Computed values

- monoclinic ZrTi3S4O4 [Cm]: revPBE CBM effective mass 1.53 mₑ
- monoclinic TiTaO4 [P21/c]: GGA-PBE net magnetization 0.16 μ_B/atom
- monoclinic TaWS2Se2 [Cm]: PBE+D3(BJ) cell parameter a 25.27 Å, b lattice parameter 3.293 Å, cell length c 5.708 Å, crystallographic density D_x 8.420 g/cm³, average nearest-neighbour interatomic distance 2.469 Å, β (conventional cell) 103.0 °
- rhombohedral TiAl4 [R-3m]: GGA-PBE average volume per atom 16.7 Å^3/atom
- Pt2GeSi [P21/m], (010) surface, 5.5 Å film: GGA-PBE density of states within about 0.2 eV of the Fermi energy 0.492 states/eV per atom
- tetragonal TiTaRu2 (110) surface [P4/mmm], 8.8 Å film: LDA (VWN) density of states within about 0.2 eV of the Fermi energy 0.733 states/eV per atom
- WTi3O8 [Cmmm]: GGA-PBE (remark: doubtful) density of states within about 0.4 eV of the Fermi energy 0.509 states/eV per atom
- gamma-MoC [P-6m2], iron at the molybdenum position (FeMo), 25% Fe: GGA-PBEsol density of states within about 0.4 eV of the Fermi energy 0.293 states/eV per atom
- hexagonal ZrWC2 [P-6m2]: GGA-PBEsol elastic modulus C33 629.7 GPa, elastic modulus C44 125.4 GPa
- trigonal Pd3P2S8 [P-3m1], free-standing 2D crystal, 2 layers: HSE06@PBE valence band maximum below the vacuum level 7.22 eV
- monoclinic Ta2S5 [C2/m]: PBE+D3(BJ) formation energy -0.91 eV atom⁻¹
- tetragonal MgZnO2 (110) surface [P4/mmm], 8.5 Å film: PBE+D3 valence band maximum below the vacuum level 4.55 eV
- rhombohedral Ni2Cu3 [R-3m]: PET-OMat-S (machine-learned potential) average volume per atom 11.3 Å^3/atom
- tetragonal CoNiAl2 [P4/mmm], neutral hydrogen at an interstitial site (H_i), 32-atom cell: GGA-PBE maximum host-atom displacement Δr_max 0.108 Å
- PtCu2Al2, film, in (001) orientation,, about 13 Å thick ({110} on the underlying tetragonal axes), with Co for the outermost Cu: AM05 theoretical bandgap energy 0.00 eV
- monoclinic Pb3Cd3Se2STe3 [Cm]: SevenNet-0 (machine-learned potential) formation energy -0.45 eV atom⁻¹